Simulation summary

CaMnN2 [Pnma]; DFT (r2SCAN); ρλ product along the least favorable axis: 404 ×10⁻¹⁶ Ω m²
C8H5NO6 [C2/c]; r²SCAN+rVV10; formation energy relative to the convex hull: 345 meV per atom; cohesive energy of the solid: 5.21 eV/atom; crystallographic density D_x: 1.69 g/cm^3
Ca2GeTe4 [Pnma]; r²SCAN+rVV10; Ge 4s orbital occupancy per atom: 1.4; occupied Ge 4s band center relative to the valence band maximum: -9.04 eV; Ge 4p orbital occupancy per atom: 2.4; Te 5s orbital occupancy per atom: 1.8; occupied Te 5s band center relative to the valence band maximum: -10.24 eV; Te 5p orbital occupancy per atom: 4.8
TlCoCrSe3 [P21/m]; hybrid DFT (HSE06); calculated bandgap energy: 0.88 eV